Within LAK on r²SCAN geometries, an In atom (bonded to 5 O; 3.84 Å from the defect) at an O vacancy holding two H (charge +2; as one H on metal and a hydroxyl; the missing O was bonded to 2 In and 1 Ga; nearest metals Ga at 1.8 Å, In at 2.0 Å, In at 2.3 Å, In at 3.2 Å and In at 3.5 Å) in a-InGaZnO (In:Ga:Zn = 10:1:1) (remark: such values missed their lab check, which had only other elements; a learned potential made the glass) is found to have a ¹¹⁵In quadrupole coupling C_Q (eQV_zz/h) of 221 MHz.
Within HSE06 on r²SCAN geometries, an O atom (bonded to 2 Ga and 1 Zn; 2.48 Å from the defect) at an O vacancy (charge 0; the missing O was bonded to 1 Ga and 3 Zn; nearest metals Ga at 1.4 Å, Zn at 1.7 Å, Zn at 1.8 Å, Zn at 2.5 Å and Zn at 3.5 Å) in a-InGaZnO (In:Ga:Zn = 1:3:6) (remark: such values missed their lab check; a learned potential made the glass) is found to have a ¹⁷O QCC (C_Q) of 5.13 MHz.
Ca on Hf's site in HfZrO4 (space group P21) (an ordered alloy, with the pure elements as reservoirs) was studied in r²SCAN with HSE06 band edges (remark: not checked against measurements), where its midgap formation energy equals 3.21 eV and its preferred defect charge q with the electron chemical potential at mid-gap equals -2 e.
A C atom (in C3CoO3; bonded to O and Co, and to Ti of the surface; one of 2 alike) of reacted Co(CO)3(NO) (split into C3CoO3 (on Si and Ti), N (on Si and Ti) and O (on Si and Ti)) on bare TiSi₂ (001) substrate (C54 phase) (at a coverage of 0.64/nm²) was studied in r²SCAN ΔSCF on r²SCAN+rVV10 geometries (remark: not checked against measurements; the thin slab distorts; the surface is metastable, as it has a lower form; other products may be lower), where its C 1s BE shift (adsorbate-free surface WF added, ref. C bound to O and Co in Co(CO)₃(NO) gas) equals -3.89 eV, its initial-state part of the C 1s shift (relative to C bonded to O and Co in gaseous Co(CO)3(NO), after adding the adsorbate-free surface's work function) equals -0.93 eV and its final-state (screening) part of the C 1s shift (relative to C bonded to O and Co in gaseous Co(CO)3(NO), after adding the adsorbate-free surface's work function) equals -2.96 eV.